First-principles data

clean Si0.5Ge0.5(001)-(2×1) strained to Si (−2.0%), reaction BH3(g) → BH2* + H* (dissociative adsorption) at the two atoms of one dimer (bare Ge and bare Ge), 2.36 nm² cell
functional: transition-state theory on rev-vdW-DF2//r2SCAN+rVV10
remark: r2SCAN+rVV10 missed its lab check on barriers; one random arrangement of the alloy
log10 of the rate constant in s⁻¹ from the adsorbed state at 400 °C: 11.8
log10 of the rate constant in s⁻¹ from the adsorbed state at 600 °C: 12.1
log10 of the rate constant in s⁻¹ from the adsorbed state at 800 °C: 12.3
log10 of the rate constant in s⁻¹ from the adsorbed state at 1000 °C: 12.5

hydroxylated α-Al2O3(0001), with 15.3 bridging OH per nm², reaction O-H* + Si2Cl6 → O-Si(SiCl3)Cl2* + HCl (first ligand exchange; SiCl3 = trichlorosilyl), 1.37 nm² cell
functional: transition-state theory on ωB97M-V//r2SCAN+rVV10
remark: r2SCAN+rVV10 missed its lab check on barriers; a more strongly bound state lies off this path
log10 of the rate constant in s⁻¹ from the adsorbed state at 100 °C: 2.1
log10 of the rate constant in s⁻¹ from the adsorbed state at 200 °C: 4.2
log10 of the rate constant in s⁻¹ from the adsorbed state at 300 °C: 5.6
log10 of the rate constant in s⁻¹ from the adsorbed state at 400 °C: 6.6

H-passivated Si(100)-(2×1), each dimer atom bonded to one H, reaction Si-H* + MoO2Cl2 → Si-MoO2Cl* + HCl (ligand exchange on a hydrogen-ended surface), 1.18 nm² cell
functional: transition-state theory on r2SCAN+rVV10
remark: not checked against measurements
log10 of the rate constant in s⁻¹ from the adsorbed state at 300 °C: 1.9
log10 of the rate constant in s⁻¹ from the adsorbed state at 400 °C: 3.5

β-Si3N4(0001) with a NH2 coverage of 6.0 nm⁻² and a NH coverage of 6.0 nm⁻², etch step (*N)2(*NH)Si(NH2) + HF(g) + HF(g) → (*N)2(*NH)SiF + HF(g) + NH3(g) (HF replacing NH2, with a second HF as the proton's relay), 1.50 nm² cell
functional: transition-state theory on rev-vdW-DF2//r2SCAN+rVV10
remark: r2SCAN+rVV10 missed its lab check on barriers; a higher saddle may lie on the way; the saddle covers only a later part of the step
common logarithm of the elementary-step rate constant in s⁻¹ at 25 °C, referenced to an intermediate: -7.4
common logarithm of the elementary-step rate constant in s⁻¹ at 250 °C, referenced to an intermediate: 1.3
common logarithm of the elementary-step rate constant in s⁻¹ at 600 °C, referenced to an intermediate: 5.9

bare α-quartz SiO2(0001), closed by siloxane bridges, reaction HfCl4 → HfCl3* + Cl* (dissociative adsorption), 1.44 nm² cell
functional: transition-state theory on rev-vdW-DF2//r2SCAN+rVV10
remark: r2SCAN+rVV10 missed its lab check on barriers; a lower path may exist; may be largely strain; the saddle may be that of another motion
log10 of the rate constant in s⁻¹ from the adsorbed state at 300 °C: -22.6
log10 of the rate constant in s⁻¹ from the adsorbed state at 400 °C: -17.4

otherwise clean Ge(001)-2×1 under −1.5% in-plane strain, reaction SiH2* → SiH* + H* (decomposition of an adsorbed fragment; the group's H moves to a surface Ge atom that is bonded to its site) bridging neighbouring atoms of two dimers in one row (Ge and Ge), 2.48 nm² cell
functional: transition-state theory on r2SCAN+rVV10
remark: this method missed its lab check on barriers
log10 of the rate constant in s⁻¹ at 300 °C: 3.6
log10 of the rate constant in s⁻¹ at 400 °C: 5.0
log10 of the rate constant in s⁻¹ at 500 °C: 6.1

chlorine-covered silicon (001)-2×1 surface with its in-plane lattice parameter changed by +3.0%, reaction C (second layer) + Si (top layer) → C (top layer) + Si (second layer) (direct exchange between the top two layers; the two bonded atoms swap places directly, with no adatom or vacancy to help), 2.51 nm² cell
functional: transition-state theory on r2SCAN+rVV10
remark: not checked against measurements
log10 of the rate constant in s⁻¹ at 400 °C: -4.8
log10 of the rate constant in s⁻¹ at 600 °C: -0.6
log10 of the rate constant in s⁻¹ at 800 °C: 2.0
log10 of the rate constant in s⁻¹ at 1000 °C: 3.8

clean Si(001)-2×1, reaction SiH4(g) → SiH3* + H* (dissociative adsorption; SiH3 goes to the Si atom and H to the Ga atom) at the two atoms of one dimer (bare Si and bare Ga), 2.36 nm² cell
functional: transition-state theory on HSE06-D3(BJ)//r2SCAN+rVV10
remark: r2SCAN+rVV10 missed its lab check on barriers; a lower path may exist
log10 of the rate constant in s⁻¹ from the adsorbed state at 800 °C: 8.9
log10 of the rate constant in s⁻¹ from the adsorbed state at 1000 °C: 9.5

RuAl(110) with 4.0 Cl per nm² on its terrace, etch step *AlCl2 + *Cl → AlCl3(g) (the Al is an adatom, and takes Cl from the terrace), 1.00 nm² cell
functional: transition-state theory on r2SCAN+rVV10
remark: not checked against measurements; its electronic state is in doubt; r2SCAN+rVV10's magnetism here may be an artefact; the products lie above the transition state
log10 of the rate constant for crossing the barrier (in s⁻¹) at 25 °C: 7.9
log10 of the rate constant for crossing the barrier (in s⁻¹) at 250 °C: 10.0
log10 of the rate constant for crossing the barrier (in s⁻¹) at 600 °C: 11.1

otherwise bare Si(001)-2×1 surface with a full top layer of Ge atoms, reaction Ga (adatom) + Ge (top layer) → Ga (top layer) + Ge (adatom) (an adatom's exchange into the top layer), 2.36 nm² cell
functional: transition-state theory on RPBE//r2SCAN+rVV10
remark: not checked against measurements
log10 of the rate constant in s⁻¹ at 400 °C: 6.8
log10 of the rate constant in s⁻¹ at 600 °C: 8.1
log10 of the rate constant in s⁻¹ at 800 °C: 9.0
log10 of the rate constant in s⁻¹ at 1000 °C: 9.5

Rh(111) at a terrace loading of 1.0 F/nm², etch step *RhF + *F → RhF2(g) (the Rh is an adatom, and takes F from the terrace), 0.99 nm² cell
functional: transition-state theory on r2SCAN+rVV10
remark: not checked against measurements; a higher saddle may lie on the way; r2SCAN+rVV10's magnetism here may be an artefact; the products lie above the transition state
log10 of the rate constant for crossing the barrier (in s⁻¹) at 25 °C: 9.1
log10 of the rate constant for crossing the barrier (in s⁻¹) at 250 °C: 10.6
log10 of the rate constant for crossing the barrier (in s⁻¹) at 600 °C: 11.4

H:Si0.75Ge0.25(001)-2×1, reaction H* + H* → H2(g) (recombinative desorption) at the two atoms of one dimer (Si-H and Si-H), 2.41 nm² cell
functional: transition-state theory on rev-vdW-DF2//r2SCAN+rVV10
remark: r2SCAN+rVV10 missed its lab check on barriers; one random arrangement of the alloy
log10 of the rate constant in s⁻¹ at 400 °C: -4.8
log10 of the rate constant in s⁻¹ at 600 °C: -0.6
log10 of the rate constant in s⁻¹ at 800 °C: 2.0
log10 of the rate constant in s⁻¹ at 1000 °C: 3.8

otherwise clean GaAs(001)-β2(2×4), reaction PH2* → PH* + H* (decomposition of an adsorbed fragment; the group's H moves to a surface As atom that is three or more bonds from its site, and its P atom bonds to a surface Ga atom that is two bonds from its site) at a threefold atom at the trench's edge and the dimer atom that it bears (Ga-PH2 and As-H), 2.55 nm² cell
functional: transition-state theory on r2SCAN+rVV10
remark: this method missed its lab check on barriers
log10 of the rate constant in s⁻¹ at 400 °C: 4.7
log10 of the rate constant in s⁻¹ at 550 °C: 6.0
log10 of the rate constant in s⁻¹ at 700 °C: 6.9

α-AlF3(01-12) with one added AlF3 unit, ligand transfer F* + HCOOH → HCOO* + HF, which hands HCOO to the added Al atom (originally bonded to 5 F), 1.92 nm² cell
functional: transition-state theory on ωB97M-V//r2SCAN+rVV10
remark: r2SCAN+rVV10 missed its lab check on barriers; a higher saddle may lie on the way; a lower path may exist; the barrier may be largely the molecule's release from another site; the products lie above the transition state
log10 of the rate constant (s⁻¹) from the adsorbed state at 150 °C: -12.1
log10 of the rate constant (s⁻¹) from the adsorbed state at 250 °C: -7.1
log10 of the rate constant (s⁻¹) from the adsorbed state at 350 °C: -3.8

hydroxylated wurtzite ZnO(0001) (5.6 bridging OH nm⁻²), reaction O-H* + MoO2Cl2 → O-MoO2Cl* + HCl (first ligand exchange), 1.08 nm² cell
functional: transition-state theory on r2SCAN+rVV10
remark: this method missed its lab check on barriers; a higher saddle may lie on the way; a more strongly bound state lies off this path; other bonds change too; the polar slab has an unscreened field; the products lie above the transition state
log10 of the rate constant in s⁻¹ from the adsorbed state at 100 °C: -3.4
log10 of the rate constant in s⁻¹ from the adsorbed state at 200 °C: 0.2
log10 of the rate constant in s⁻¹ from the adsorbed state at 300 °C: 2.6
log10 of the rate constant in s⁻¹ from the adsorbed state at 400 °C: 4.2

clean Ga-adatom GaN(000-1)-(2×2) surface, reaction N2H4(g) → N2H3* + H* (dissociative adsorption; N2H3 goes to the Ga adatom and H to the N rest atom) at an adatom and the nearest rest atom (bare Ga and bare N), 1.05 nm² cell
functional: transition-state theory on RPBE//r2SCAN+rVV10
remark: r2SCAN+rVV10 missed its lab check on barriers
log10 of the rate constant in s⁻¹ from the adsorbed state at 700 °C: 11.5
log10 of the rate constant in s⁻¹ from the adsorbed state at 900 °C: 11.8
log10 of the rate constant in s⁻¹ from the adsorbed state at 1100 °C: 12.0